crystal, space group, system, method, remark, conduction-band effective mass [m_e], experiment
zinc-blende ZnS, -, +1.5% biaxial strain in the (001) plane, DFT (PBEsol), -, 0.17, "unstrained ZnS (zincblende, F-43m): electron mass 0.34 m_e (average mass at zone centre)"
MgZnO2, P-4m2, "+1.6% biaxial strain in the (100) plane, other dimensions held", PW91, -, 0.25, -
HfSiC2, "P3m1, #156", -, TASK, -, 0.33, -
potassium sodium rhodium fluoride (K2NaRhF6), "Fm-3m, #225", -, vdW-DF-cx, -, 1.92, -
NaSbN2, "R-3m, #166", -, DFT-LDA, -, 0.20, -
half-Heusler TiNiSi, -, +1.2% uniaxial strain along [001], DFT-LDA, doubtful, 0.88, -
rock-salt MgSe, -, -, revPBE+D3(BJ), -, 0.28, -
NaInO2, R-3m, -, DFT (PBEsol), -, 0.27, -